Computed values

HSE06-D3(BJ)//r2SCAN+rVV10 run on otherwise H-covered diamond(110), reaction NH3(g) → NH2* + H* (dissociative adsorption) at two bonded surface atoms (bare C and bare C), 1.07 nm² cell (remark: not checked against measurements) finished: reactant adsorption energy (negative if bound) = -0.24 eV, energy change on going from the separated reactants to the product = -2.14 eV